We ran r2SCAN+SOC on Ga2YLa (P4/mmm) and found that its D(E) averaged from about 0.4 eV below to about 0.4 eV above E_F is 0.503 states/eV per atom.